Computed values

compound & symmetry & case & method & energy of formation [eV] \\
\hline
Nb₄WCr₃N₄ & P4mm, no. 99 & neutral vacancy on the Cr sublattice (V_Cr) (site 3 of 3), 48-atom cell, from the pure elements & DFT (PBEsol) & 2.99 \\